According to B3LYP-D4/C-PCM, the second transition state in the aqueous cleavage of the Si-N bond of Si(NH2)2(OH)-NHSiH3 (a cluster model of silicon nitride) by water (helped by H2PO4⁻) (3 further explicit waters, etchant at 1 mol/L, associative path; at this point: 2 H transfers) has a silicon–nitrogen separation along the bond to the leaving group of 1.732 Å and a magnitude of the imaginary vibrational frequency of 1002 cm^-1.
According to rev-vdW-DF2//r²SCAN+rVV10, the reaction [C4H9S]* + MoO2Cl2 → Cl* + [C4H9S]MoO2Cl at a full inhibitor layer of butanethiol (bound by BuSH + OH* → C4H9S* + H2O; 4.1 per nm²), less one molecule per cell, on amorphous MoO3 with 4.1 OH/nm² (model of the native oxide on Mo) (1.46 nm² surface unit cell) (remark: not checked against measurements; its electronic state is in doubt; one patch of a glass that a learned potential made) has an E(separated products) − E(separated reactants) of 0.23 eV.
At the HSE06 level, P42/nmc-phase Hf0.5Zr0.5O2 with 1.56% O-site vacancies left uncompensated (relaxed lattice parameters and positions (zero stress), one Hf16Zr16O63 SQS, no configurational averaging) (remark: not checked against measurements) shows a calculated E_gap (counting any defect levels) of 2.30 eV.
According to a mean-field microkinetic model on RPBE//rev-vdW-DF2 (worse than guessing on published processes), thermal atomic layer deposition of iridium on the Ir(111) surface from Ir(EtCp)(chd) followed by CH3CH2I and then H2 (doses: 10 Pa for 2 s then 100 Pa for 10 s then 100 Pa for 10 s, with 5 s purges, chd: 1,3-cyclohexadiene) (remark: this model missed its lab check; the model has no sink for the precursor's carbon, so any that stays limits growth; no growth of Ir, with solid C favoured; that may be false, as this functional puts deposition too far uphill) has a net GPC (Ir, 200 °C) of 0.00 atoms/nm², a net GPC (Ir, 300 °C) of 0.00 atoms/nm² and a net GPC (Ir, 400 °C) of 0.00 atoms/nm².
According to PBE0-D3(BJ), gaseous NH3 has a R(N-H), central atom-ligand of 1.012 Å, a central N atomic charge from intrinsic atomic orbitals of -0.93 e and a net Bader charge on the N center of -1.07 e.
At the r²SCAN+rVV10 level, the reaction Y-O + H2O → Y-OH + H-O of one molecule with one Y-O bond in amorphous-phase Y2Si2O7 (one Y–O bond (2.39 Å, chosen for a low saddle-point energy), Y under attack 8-fold coordinated by O, leaving O shared by 1 Si and 2 Y at 92° and 112° to the bond) (remark: a learned potential made the glass; the molecule falls apart with no barrier) shows a calculated E_g (supercell, Γ, product state) of 4.67 eV.
At the rev-vdW-DF2//r²SCAN+rVV10 level, HfF4 adsorbed on bare Cu2O(111) (coverage 0.81 per nm², intact) (remark: not checked against measurements; distant slab atoms move, so it may depend on the cell's size; the surface is metastable, as it has a lower form) shows an adsorbate binding energy E_b (more negative = stronger binding) of -1.84 eV.
According to PBE0-D3(BJ)//ωB97X-D3(BJ), the appearance of Br⁺ from gaseous SiCl2BrI under electron impact (co-products: SiCl2I + 2 e⁻) (remark: not checked against measurements) has a 0 K thermochemical limit for the reaction of 15.47 eV.
At the ωB97M-V//r²SCAN+rVV10 level, the reaction ZnCl2(py)* + pyridine(g) → ZnCl2(py)2* (py = pyridine) at a top Zn atom (originally bonded to 3 O) on bare wz-ZnO(10-10) (surface unit cell of 1.34 nm²) (remark: not checked against measurements; a state may be metastable) shows a ΔE_uptake of the ligand of -1.03 eV.
At the PBEsol on r²SCAN geometries level, an interstitial Ru in organosilicate glass (SiCOH) with a methyl-to-Si ratio of 1 (net charge +1, Fermi energy at midgap, cell average over ground-state sites) (remark: not checked against measurements; the glass is a bond-switching model; this method may prefer other sites) shows a solution energy relative to bulk Ru of 5.67 eV and a solution energy relative to a free Ru atom of -2.10 eV.
According to PW6B95-D3(BJ)//ωB97X-D3(BJ), the gas-phase ligand exchange Rh(Me-amd)(CO)2 + AlH3 → RhH(CO)2 + AlH2(Me-amd) (Me-amd: N,N'-dimethylacetamidinate) (remark: not checked against measurements) has a reaction enthalpy ΔH_r (298 K) of -72.8 kJ mol⁻¹.
At the transition-state theory on r²SCAN+rVV10 level, the reaction O-H* + WCl5 → O-WCl4* + HCl at a full inhibitor layer of (dimethylamino)trimethylsilane (bound by SiMe3(NMe2) + H* → SiC3H9* + C2H7N; 2.8 per nm²), less one molecule per cell, on OH-terminated amorphous SiO2 (4.1 OH nm⁻²) (1.45 nm² supercell, gas pressure 10 Pa) (remark: not checked against measurements; one patch of a glass that a learned potential made; the slab has a lower form; with estimated vibrations) shows a −k_B d ln k_des/d(1/T) of the gaseous product at 400 °C of 0.51 eV, a log10 of the frequency factor for desorption of the gaseous product in s⁻¹ at 400 °C of 15.6 and a log10[k_des(product) (s⁻¹)] at 400 °C of 11.7.
At the r²SCAN-D4/SMD//B3LYP-D4 with no outer waters level, the aqueous conversion of [ReO3Cl(OH)(H2O)]⁻ (distorted octahedral, singlet) to [ReO3Cl(OH)]⁻ (trigonal bipyramidal, singlet) (liquid water as the balancing species) (remark: not checked against measurements) shows a ΔG°(25 °C) of -14.4 kJ mol⁻¹.
At the PBE0-D3(BJ) on r²SCAN+rVV10 geometries level, one HF molecule in porous organosilicate glass (SiCOH) with two methyl groups to three Si (modelled as Si27C18O45H54) (at one cell's lowest site, centred 2.54 Å from the nearest atom of the undisturbed glass, closest contact H to O 1.69 Å) (remark: not checked against measurements; the glass is a bond-switching model) shows an energy of solution from the gas phase (negative if energetically favourable) of -0.46 eV.
According to LAK on r²SCAN geometries, an O atom (bonded to 1 In and 2 Ga; 3.35 Å from the defect) at an O vacancy holding two H (charge +2; as one H on metal and a hydroxyl; the missing O was bonded to 2 Ga and 2 Zn; nearest metals Ga at 1.8 Å, Ga at 1.9 Å, Zn at 2.6 Å, Zn at 3.4 Å and Zn at 3.6 Å) in low-density a-InGaZnO4 model with ρ = 5.24 g·cm⁻³ (remark: such values missed their lab check; a learned potential made the glass; includes a lasting rearrangement of the glass) has a C_Q(¹⁷O) of 5.36 MHz.
According to RPBE//rev-vdW-DF2, CHCHCHCC adspecies on the Al termination of CuAl2(001) (theta phase) (remark: the same calculation in rev-vdW-DF2 missed its lab check) has a formation energy (reference species: CH4(g), H2(g)) of 7.73 eV.
According to rev-vdW-DF2, the dissociation step *CHCCHCHCCH → *CHCCHCHC + *CH on the (110) facet of W has a C–C separation in the transition state of the bond undergoing scission of 2.05 Å, an absolute value of the transition-state imaginary frequency, frozen slab of 359 cm^-1, a net atomic Bader charges summed over the adsorbate in the transition state of -2.77 e and a ZPE(TS) − ZPE(reactant state) of -0.07 eV.
According to r²SCAN ΔSCF on r²SCAN+rVV10 geometries, a C atom (bonded to 2 H, C and S) of intact adsorbed HexSH on hydroxylated monoclinic HfO2(-111), with 2.3 terminal OH and 2.3 bridging OH per nm² (coverage 0.76 per nm²) (remark: its lab check passed, but had no case like this) has an E_B(C 1s) (adsorbate-free surface E_vac = 0, calibrated to one experimental line) of 290.55 eV.
At the ωB97M-V//PBE0-D3(BJ) level, the gas-phase reaction ZnMe(NEt2) → ZnMe(NHEt) + C2H4 (remark: not checked against measurements) shows a ΔH‡_298K for a single step of 267.5 kJ mol⁻¹, a one-step free-energy barrier, ΔG‡, at T = 298 K and p = 1 bar of 265 kJ mol⁻¹, a one-step free-energy barrier, ΔG‡, at T = 500 K and p = 1 bar of 263 kJ mol⁻¹ and a one-step free-energy barrier, ΔG‡, at T = 700 K and p = 1 bar of 262 kJ mol⁻¹.
At the r2SCAN level, Cl on the Ru site at the coincidence interface between RuAl(110) and Ta-terminated TaN(0001) in the WC structure (interfacial solute density of one atom per 1.51 nm², 6:10 surface cells in coincidence at 24.7°, TaN side strained by 1.6% and -0.5%) (remark: not checked against measurements; an idealized interface, with no sites tried inside the TaN; the host has moments that may be an artifact; the conductor would break within itself first) shows a bulk-to-surface segregation energy (substitutional in RuAl to the TaN fracture face, negative when the surface is preferred) of -5.91 eV.
According to r²SCAN + Landauer transport, the Σ21 (4-21)[11-2] symmetric tilt grain boundary in fcc Rh (remark: this method missed its lab check) has an AR of 0.316 fΩ m², a mean electron reflectance of 42.6 % and a Landauer conductance divided by cross-sectional area of 1.347 ×10¹⁵ S/m².
At the r²SCAN-D4//ωB97X-D3(BJ) level, the gas-phase dissociative ionization e⁻ + EtCp → C5H4 (SMILES [C]1C=CC=C1) + C2H5⁺ + 2 e⁻ (parent molecule: ethylcyclopentadienyl radical) (remark: not checked against measurements) shows a 0 K thermochemical limit for the reaction of 12.39 eV.
According to HSE06, H in an interstitial position adjacent to H in an interstitial position (H(i)–H(i)) in α-Al2O3 (space group R-3c) (charge -1, spin 1/2, about C1 symmetry, nucleus: O with 4 Al at 1.86 to 2.11 Å and 1 H at 2.02 Å, 2.02 Å from the atom with the most spin) (remark: this charge is never the stable one) has a principal component of A(¹⁷O) with the smallest absolute value of -28.8 MHz, a ¹⁷O HFC principal value A_ii (second largest in magnitude) of -28.9 MHz, a ¹⁷O A-tensor eigenvalue of largest magnitude of -61.4 MHz and a core spin-polarisation contribution to A_iso(¹⁷O) of 8.21 MHz.
At the LAK + Boltzmann transport with a constant mean free path level, cubic ZrPt3 (r2SCAN lattice parameters and atomic positions) (remark: the same calculation in r2SCAN missed its lab check; the mean Hall coefficient's sign depends on the scattering that is assumed) shows an ordinary low-field Hall coefficient R_H at 295 K (negative for electrons) of -30.6 ×10⁻¹⁰ m³/C.
At the r2SCAN level, a Zn atom (bonded to 4 O; 2.39 Å from the defect) at interstitial H (charge -1; as a hydroxyl; nearest metals Zn at 2.3 Å, Zn at 2.4 Å, Zn at 2.4 Å, Zn at 2.5 Å and In at 2.8 Å) in amorphous In-Zn oxide (In:Zn = 1:5) (remark: such values missed their lab check; a learned potential made the glass; it may ionize in a larger cell; metals trap two of the electrons, and in HSE06 such forms are almost never as stable as charge +1) shows a ⁶⁷Zn quadrupolar coupling constant C_Q of 22.1 MHz and a quadrupole asymmetry parameter η of 0.50.
At the rev-vdW-DF2 level, CH2CCH2* on Ru(10-11) shows a d_min(C–Ru), adsorbate C to surface Ru of 2.04 Å, a d_min(H–Ru), adsorbate H to surface Ru of 2.00 Å, a longest carbon-hydrogen bond length in the adsorbate of 1.15 Å and a max. C-C bond length (adsorbate) of 1.46 Å.
At the r2SCAN level, Mo diffusing by the vacancy mechanism in W2C (space group P-31m) (on the W sublattice, in a pair with one W vacancy) shows a Bader atomic charge of molybdenum in the transition-state configuration of 0.77 e, a μ(Mo) at the transition state of 0.0 Bohr magnetons, a relaxation volume at the saddle point of -3.4 Å^3, a d_min(Mo-C) at the TS of 2.08 Å and a d_min(Mo-W) at the TS of 2.59 Å.
According to HSE06 on r²SCAN+rVV10 geometries, Sc-doped wurtzite AlN with Sc on 27.1% of cation sites (zero pressure, single Al35Sc13N48 SQS realization, uniform (no nucleation or domain walls) switching through the layered hexagonal structure) has a calculated E_gap (at the transition state) of 3.15 eV.
According to HSE06 on r²SCAN+rVV10 geometries, anatase TiO2:Ba,H (1 Ba replacing Ti, 2 interstitial H, 8-formula-unit cell) (lowest-energy config. found, stress = 0, SG Cm) (remark: not checked against measurements) has a calculated E_gap of 3.40 eV.
According to HSE06-D3(BJ)//r²SCAN+rVV10, a neutral As atom on Si's site in H-capped 4H-SiC(0001) (0.98 nm² surface cell) (remark: a state is metallic, and so sensitive to the k-mesh; its electronic state is in doubt; its k-points omit Γ, so the gap may be too wide) has a calculated gap of the thin slab with its surface states (with As in the top atomic layer) of 0.00 eV, a calculated gap of the thin slab with its surface states (with As in the third atomic layer) of 0.00 eV and a calculated gap of the thin slab with its surface states (with As in the fifth atomic layer) of 0.00 eV.
At the r²SCAN on r²SCAN+rVV10 geometries level, a surface Mo atom (bonded to O and 10 Mo, and to O of the adsorbate; 1.2 Å below the adsorbate-free surface's top heavy atom; one of 2 alike) beside reacted hexafluoroacetylacetone (enol) (split into C5HF6O2 (on Mo) and H (on O)) on 0.5 ML O(3-fold hollow)/Mo(110)-(2×1) (surface coverage 0.89 nm⁻²) (remark: other products may be lower) shows a Mo Bader charge (ground state) of 0.51 e, a Mo Bader charge (core-hole state, incl. hole charge) of 0.07 e and a range of initial-state Mo 3d5/2 core-level shifts among like atoms (max − min) of 0.09 eV.
According to ωB97M-V//ωB97X-D3(BJ), the gas-phase reaction AlCl2(NH2)⁻ → AlCl(NH2) + Cl⁻ (remark: not checked against measurements) has an E_diss at 0 K of 2.10 eV.